{"compound": "Sn2Zn2CaSr (11-20)", "space_group": "P3m1, no. 156", "system": "4.7 Å thick", "method": "vdW-DF2", "remark": "doubtful: it includes the strain energy of another functional's geometry", "surface energy [J/m²]": 0.7}
{"compound": "BeCdSe2", "space_group": "Pna21", "system": "(100) surface, 13.5 Å film", "method": "HSE", "surface energy [J/m²]": 0.3}
{"compound": "Sc2ZrNiAu2Al3", "space_group": "Amm2", "system": "(010) surface, 6.2 Å film", "method": "PET-OMat-S (machine-learned potential)", "surface energy [J/m²]": 1.4}
{"compound": "AlGa2InO6 (11-20)", "space_group": "R-3, no. 148", "system": "10.3 Å thick", "method": "GGA-PBEsol", "surface energy [J/m²]": 1.3}